First-principles data

crystal	symmetry	case	method	remark	E$_{form}$ [eV]
MoSe$_3$TaTe	#25	neutral vacancy on the Te sublattice, 24-atom cell, from the pure elements	rVV10	doubtful: the cells may differ in a second way, such as a distortion that only some of them made, so their differences needn't come from the stated change	2.1
Al$_5$As$_2$GaP$_4$	#156	neutral vacancy on the P sublattice (site 4 of 4), 36-atom cell, from the pure elements	PBEsol	-	4.0
Al$_2$CuO$_4$ spinel	-	neutral vacancy on the Cu sublattice, 28-atom cell, from the pure elements	r2SCAN	doubtful: the run may have ended in a false, metastable or unconverged electronic or spin state	3.6
Al$_3$GePt$_4$Y$_2$	#115	neutral Ge self-interstitial, 30-atom cell, from the pure elements	r2SCAN	-	2.7
GeSi$_{12}$Sn	#160	neutral O interstitial, 56-atom cell, from the pure elements	MS-PBEl	doubtful: it includes the strain energy of another functional's geometry	-2.4
ordered Sr$_{0.5}$Ca$_{0.5}$Bi$_3$	#123	neutral vacancy on the Ca sublattice, 32-atom cell, from the pure elements	r²SCAN+SOC	doubtful	2.1
CsO$_6$Te$_2$	#227	neutral Te self-interstitial, 36-atom cell, from the pure elements	PET-OMat-S (machine-learned potential)	-	2.4
Pt$_3$S$_2$Se$_2$Te$_2$	#156	neutral antisite Pt on the Te sublattice (site 2 of 2), 36-atom cell, from the pure elements	SCAN	doubtful: it includes the strain energy of another functional's geometry	1.1
Au$_4$In$_2$Sb	#11	neutral vacancy on the Au sublattice (8-fold site), 28-atom cell, from the pure elements	PBEsol	-	0.5
CuKS$_3$Th	#63	neutral antisite Cu on the S sublattice (5-fold site), 36-atom cell, from the pure elements	PBEsol	-	4.9
Ag$_7$Al	#2	neutral vacancy on the Ag sublattice (site 4 of 4), 24-atom cell, Ag-rich	r2SCAN	-	0.8
B$_2$CrO$_6$Zn	#148	neutral vacancy on the Zn sublattice, 40-atom cell, from the pure elements	r²SCAN+rVV10	doubtful: it includes the strain energy of another functional's geometry	5.6
BaMgAg	P4/nmm	neutral Ag vacancy, 24-atom cell, from the pure elements	PBEsol	-	0.9
Ge$_3$SbTe$_4$Y$_8$	#166	neutral N interstitial, 32-atom cell, from the pure elements	MACE-MPA-0 (machine-learned potential)	-	-0.2
CuPZr$_2$	#38	neutral vacancy on the Zr sublattice (next to 4 Cu and 3 P), 28-atom cell, from the pure elements	PBEsol	-	3.6
Al2NP	P-4m2	neutral Cu interstitial, 32-atom cell, from the pure elements	rMS-RPBEl	doubtful: it includes the strain energy of another functional's geometry	1.5